Calculated properties

La2Pd4Al3 [Cmce], face: (1 3 1) / r2SCAN meta-GGA / surface energy of the lowest termination of (131): 1.00 J/m²